Simulation summary

At the r²SCAN on HSE06 geometries level, the Hf_Si–Sn_Si center in alpha-quartz silica (charge -1, spin 1/2, about C1 symmetry, nucleus: O with 1 Hf at 1.87 Å and 1 Sn at 1.99 Å, 1.99 Å from the atom with the most spin) (remark: a lower, rearranged state exists) shows a quadrupole coupling eQVzz/h of ¹⁷O of -2.76 MHz and a net spin on the atom (in its Voronoi cell) of 0.011 electrons. According to r²SCAN on r²SCAN+rVV10 geometries, the adsorbed product of the step O-H* + O-AlMeCl* → (O)2AlCl* + CH4 (earlier: AlMe2Cl monomer binds at O-H and loses Me as CH4) on amorphous InGaZnO4 with 6.9 OH per nm² (coverage 0.86 per nm²) (remark: one small patch, and a learned potential made the glass; the surface is metastable, as it has a lower form; the product may have lower forms) has a shift of the vacuum level by the adsorbate (relative to the adsorbate-free surface) of 1.00 eV.